Computed values

r²SCAN+rVV10 gives a full inhibitor layer of aniline (bound by aniline → C6H6N* + H*, opening a bond of the surface) on dried amorphous SiO2, with strained, exposed Si and 1.4 free OH per nm² (1.45 nm² cell, 1.4 molecules per nm²) (remark: this method missed its lab check on layers' densities and losses; one more molecule would fit; one patch of a glass that a learned potential made; sensitive to the site; the layer with a gap isn't in its best packing; the slab has a lower form) a reaction energy of putting back the most weakly held molecule of -3.02 eV.
RPBE//r²SCAN+rVV10 gives a full inhibitor layer of chlorotrimethylsilane (bound by SiMe3Cl → SiC3H8Cl* + ½ H2) on pristine Ru(0001) (lateral cell area 1.57 nm², 1.9 molecules per square nanometre) (remark: r2SCAN+rVV10 missed its lab check on layers' densities and losses; a denser layer of further products may form; a molecule has in effect broken; another form might fill its gaps; other bonds change too) a reaction energy of putting back the most weakly held molecule of 1.97 eV.
HSE06-D3(BJ)//r²SCAN+rVV10 predicts that a full inhibitor layer of butylphosphonic acid (bound by BuPO3H2 → PC4H10O3* + H*) on native oxide of Co metal (wurtzite CoO(0001) model, 5.7 bridging OH groups per nm²) (lateral cell area 1.40 nm², 2.8 molecules per square nanometre) (remark: r2SCAN+rVV10 missed its lab check on layers' densities and losses; some protons have moved; the layer with a gap isn't in its best packing) has a reaction energy of putting back the most weakly held molecule of -2.75 eV.